(101)-oriented alpha-cristobalite SiO2 with 4.9 Q3 Si-OH surface sites per nm², band of the antisymmetric Hf-Cl stretch of Cl bonded to Hf (one mode per cell) at the reacting site after the step Zr-O-H* + HfCl4 → Zr-O-HfCl3* + HCl (earlier: ZrCl4 binds at O-H and loses Cl as HCl, then H2O replaces the grafted group's Cl with OH, releasing HCl (three times)), cell area 1.6 nm²
functional: rev-vdW-DF2
remark: not checked against measurements; the product may have lower forms; less sure, as it couples to atoms that were held
IR intensity per cell from the dynamic dipole normal to the surface: 0.1 km/mol

hydroxylated m-HfO2(-111) surface (OH coverage: 2.3 nm⁻² terminal, 2.3 nm⁻² bridging), band of the torsion of OH bonded to Hf (mixed with the motion of the slab's own bonds; one mode per cell) at the reacting site before the step O-H* + Si2Cl6 → O-Si(SiCl3)Cl2* + HCl (SiCl3 = trichlorosilyl), cell area 1.3 nm²
functional: GGA-PBEsol
remark: not checked against measurements; less sure, as it couples to atoms that were held
IR intensity per cell from the dynamic dipole normal to the surface: 29 km/mol

β-Si3N4(0001) with 6.0 NH2 and 6.0 NH per nm², band of the bend of NH bonded to Ru and Si (mixed with the bend of NH bonded to two Si; rock of CH2 bonded to two C; the lower in wavenumber of 2 such; one mode per cell) at the reacting site after the step N-H* + Ru(EtCp)(dmpd) → N-Ru(EtCp)* + Hdmpd (dmpd = 2,4-dimethylpentadienyl), 1.5 nm² cell
functional: r2SCAN+rVV10
remark: not checked against measurements; the product may have lower forms
IR intensity per cell from the dynamic dipole normal to the surface: 0.1 km/mol

otherwise H-passivated (110) surface of Si, band of the antisymmetric Ge-H stretch of GeH3 bonded to Ge (2 modes per cell) at the reacting site after the step GeH4(g) → GeH3* + H* (at two bonded surface atoms (bare Ge and bare Ge)), cell area 1.3 nm²
functional: r2SCAN+rVV10
remark: not checked against measurements; the product may have lower forms
IR intensity per cell from the dynamic dipole normal to the surface: 0.1 km/mol

bare GaAs(110), band of the antisymmetric Mo-O stretch of O bonded to Ga and Mo (one mode per cell) at the reacting site after the step MoO2Cl2 → MoO2Cl* + Cl*, 1.4 nm² cell
functional: r2SCAN+rVV10
remark: not checked against measurements; the product may have lower forms
IR intensity per cell from the dynamic dipole normal to the surface: 0.0 km/mol

amorphous InGaZnO4 with 6.9 OH per nm², band of the antisymmetric C-H stretch of CH3 bonded to C (mixed with the antisymmetric C-H stretch of CH2 bonded to C and Zn; 3 modes per cell) at the reacting site before the step O-H* + O-ZnEt* → (O)2Zn* + C2H6 (earlier: ZnEt2 binds at O-H and loses Et as C2H6), 1.2 nm² cell
functional: r2SCAN+rVV10
remark: not checked against measurements; one small patch, and a learned potential made the glass
IR intensity per cell from the dynamic dipole normal to the surface: 35 km/mol

clean Ag(111), band of the antisymmetric N-C stretch of CH3 bonded to N (mixed with the rock of CH3 bonded to N; one mode per cell) at the reacting site after the step SiMe3(NMe2) → SiMe3* + NMe2*, cell area 1.2 nm²
functional: rev-vdW-DF2
remark: not checked against measurements; the product may have lower forms
IR intensity per cell from the dynamic dipole normal to the surface: 0.0 km/mol

GaN(10-10) with all Ga on-top sites singly occupied by NH2 and all N on-top sites by H, band of the bend of NH bonded to Ga and Si (the higher in wavenumber of 2 such; one mode per cell) at the reacting site after the step N-H* + SiMe3(NMe2) → N-SiMe3* + HNMe2, cell area 1.0 nm²
functional: GGA-PBEsol
remark: not checked against measurements; another conformer than in r2SCAN+rVV10; the product may have lower forms
IR intensity per cell from the dynamic dipole normal to the surface: 26 km/mol

hydroxylated α-Al2O3(0001), with 15.3 bridging OH per nm², band of the O-H stretch of OH bonded to two Al (the higher in wavenumber of 2 such; 2 modes per cell) at the reacting site before the step O-H* + HfBr4 → O-HfBr3* + HBr, 1.4 nm² cell
functional: GGA-PBEsol
remark: not checked against measurements; rough, from few k-points
sum of the two in-plane components of the infrared intensity per cell: 9.0 km/mol

Mo(110)-(2×1)-O surface, 0.5 ML O in threefold hollows, band of the bend of NH bonded to two Mo and N (the lower in wavenumber of 2 such; one mode per cell) at the reacting site after the step N2H4 → NHNH2* + H* (N2H4 dissociates at a bond to H), cell area 1.1 nm²
functional: rev-vdW-DF2
remark: not checked against measurements; the product may have lower forms
IR intensity per cell from the dynamic dipole normal to the surface: 0.0 km/mol

clean Rh(111), band of the twist of NH2 bonded to N and Rh (mixed with the rock of NH2 bonded to N and Rh; one mode per cell) at the reacting site after the step N2H4 → NHNH2* + H* (N2H4 dissociates at a bond to H), cell area 1.0 nm²
functional: GGA-PBEsol
remark: not checked against measurements; the product may have lower forms
IR intensity per cell from the dynamic dipole normal to the surface: 0.0 km/mol

clean Si0.5Ge0.5(001)-(2×1) surface, band of the Si-Si stretch of SiH2 bonded to C and Si (mixed with the motion of the slab's own bonds; one mode per cell) at the reacting site after the step SiH3CH3(g) → SiH2CH3* + H* (at the two atoms of one dimer (bare Si and bare Si)), cell area 2.5 nm²
functional: GGA-PBEsol
remark: not checked against measurements; the product may have lower forms; rough, from few k-points
sum of the two in-plane components of the infrared intensity per cell: 0.3 km/mol

zinc-blende ZnS(110), with one H2S for each top Zn, a third of them split into SH and H, band of the less bonded S-H stretch of hydrogen-bonded SH2 bonded to Zn (the lower in wavenumber of 2 such; one mode per cell) at the reacting site after the step S-H* + SiMe3(NMe2) → S-SiMe3* + HNMe2, 1.2 nm² cell
functional: rev-vdW-DF2
remark: not checked against measurements; the product may have lower forms
IR intensity per cell from the dynamic dipole normal to the surface: 23 km/mol

bare Al(111), band of the antisymmetric C-H stretch of CH3 bonded to Al (2 modes per cell) at the reacting site after the step SiMe3* → SiMe2* + Me* (earlier: SiMe3(NMe2) dissociates at its bond to NMe2), 1.1 nm² cell
functional: GGA-PBEsol
remark: not checked against measurements; the product may have lower forms
IR intensity per cell from the dynamic dipole normal to the surface: 1.4 km/mol

clean Ru(0001), band of the rock of CH3 bonded to three Ru (the higher in wavenumber of 2 such; one mode per cell) at the reacting site before the step Me* + H* → CH4 (earlier: CH4 dissociates at a bond to H), cell area 1.0 nm²
functional: GGA-PBEsol
remark: not checked against measurements
IR intensity per cell from the dynamic dipole normal to the surface: 0.0 km/mol

clean Ge(001)-2×1, band of the bend of GeH bonded to B and two Ge (mixed with the rock of BH2 bonded to two Ge; the higher in wavenumber of 2 such; one mode per cell) at the reacting site after the step BH3(g) → BH2* + H* (at the two atoms of one dimer (bare Ge and bare Ge)), 2.6 nm² cell
functional: rev-vdW-DF2
remark: not checked against measurements; other bonds also changed, which the equation doesn't show; the product may have lower forms
IR intensity per cell from the dynamic dipole normal to the surface: 0.0 km/mol

Ir(111)-(2×2)-O (fcc hollow, 1/4 ML), band of the bend of CH bonded to two C and Ru (mixed with the C-C stretch of CH bonded to two C and Ru; the 2nd highest in wavenumber of 7 such; one mode per cell) at the reacting site after the step RuCp2 → C10H9Ru* + H* (RuCp2 dissociates at a C-H bond of a ring), cell area 1.0 nm²
functional: GGA-PBEsol
remark: not checked against measurements; the product may have lower forms
IR intensity per cell from the dynamic dipole normal to the surface: 0.0 km/mol